With AM05, we obtain for TiWAl2Co2 [No. 115] (remark: doubtful: it includes the strain energy of another functional's geometry) a relative energy vs. Imm2 ordering of 71.45 meV/atom.

With optB86b-vdW, we obtain for Al3P2As [No. 9] (remark: doubtful: it includes the strain energy of another functional's geometry) a relative energy vs. Imm2 ordering of -0.408 meV/atom.

Calculations on Ga3P2As [No. 9] with DFT (PBE) yield a relative energy vs. Imm2 ordering of -0.411 meV/atom.

Calculations on Ga3AsSb2 [No. 8] (Cm order) with HSE06+D3(BJ) (remark: doubtful: it includes the strain energy of another functional's geometry) yield a relative energy vs. Imm2 ordering of -0.007 meV/atom.

With DFT (r2SCAN), we obtain for Cd3SSe2 [No. 8] (remark: doubtful: it includes the strain energy of another functional's geometry) a relative energy vs. Imm2 ordering of 1.735 meV/atom.

With DFT (r2SCAN), we obtain for In2Ga2AlN5 [C222] (remark: doubtful: it includes the strain energy of another functional's geometry) a relative energy vs. Imm2 ordering of -0.674 meV/atom.

With DFT (PBE), we obtain for In2GaAs3 [No. 8] (Cm order) a relative energy vs. Imm2 ordering of 5.959 meV/atom.

With revPBE, we obtain for Hg3S2Se [No. 9] a relative energy vs. Imm2 ordering of -0.207 meV/atom.

Calculations on TaNbSb2 [No. 1] (Cm order) with HSEsol (remark: doubtful: it includes the strain energy of another functional's geometry) yield a relative energy vs. Imm2 ordering of 1.546 meV/atom.

With RPBE, we obtain for Hf2ZrCN2 [No. 12] (Immm order) (remark: doubtful: it includes the strain energy of another functional's geometry) a relative energy vs. Imm2 ordering of 1.233 meV/atom.

Calculations on In2GaN3 [No. 8] with DFT (r2SCAN) (remark: doubtful: it includes the strain energy of another functional's geometry) yield a relative energy vs. Imm2 ordering of 16.42 meV/atom.

Calculations on Ga2AlN3 [No. 8] with DFT (PBEsol) (remark: doubtful: it includes the strain energy of another functional's geometry) yield a relative energy vs. Imm2 ordering of 3.106 meV/atom.

Calculations on Ga2AlP3 [No. 9] with GFN1-xTB (tight binding) yield a relative energy vs. Imm2 ordering of -0.114 meV/atom.

Calculations on Zn3S2Se [No. 9] with Stillinger-Weber (force field) yield a relative energy vs. Imm2 ordering of 0.150 meV/atom.

Calculations on TiWTaC3 [C2/c] with DFT (r2SCAN) (remark: doubtful: it includes the strain energy of another functional's geometry) yield a relative energy vs. Imm2 ordering of -0.833 meV/atom.

Calculations on Al3AsSb2 [No. 8] with RPBE (remark: doubtful: it includes the strain energy of another functional's geometry) yield a relative energy vs. Imm2 ordering of 7.042 meV/atom.

With DFT (r2SCAN), we obtain for BaSrPb2O6 [No. 51] (Pmma order with 67% unlike pairs) a relative energy vs. Imm2 ordering of 3.231 meV/atom.

With DFT (LDA), we obtain for PbCd2S3 [No. 9] (Cc order) (remark: doubtful: it includes the strain energy of another functional's geometry) a relative energy vs. Imm2 ordering of -7.816 meV/atom.

With optB86b-vdW, we obtain for HfZrTiN3 [C2/m] (remark: doubtful: it includes the strain energy of another functional's geometry) a relative energy vs. Imm2 ordering of 1.679 meV/atom.

Calculations on LaLuAl2O6 [Pmma] (Pmma order with 67% unlike pairs) with TPSS (remark: doubtful: it includes the strain energy of another functional's geometry) yield a relative energy vs. Imm2 ordering of 10.48 meV/atom.

With DFT (PBE), we obtain for Sn3SSeTe [C2] (C2 order with 71% unlike pairs) a relative energy vs. Imm2 ordering of -3.498 meV/atom.

Calculations on SrCaSn2O6 [No. 51] (Pmma order with 67% unlike pairs) with r²SCAN+D3(BJ) (remark: doubtful: it includes the strain energy of another functional's geometry) yield a relative energy vs. Imm2 ordering of 4.333 meV/atom.

Calculations on HfTiVN3 [No. 12] with LDA (VWN) (remark: doubtful: it includes the strain energy of another functional's geometry) yield a relative energy vs. Imm2 ordering of -7.174 meV/atom.

With DFT (PBE), we obtain for B3As2Sb [No. 44] (Cm order) a relative energy vs. Imm2 ordering of 0.001 meV/atom.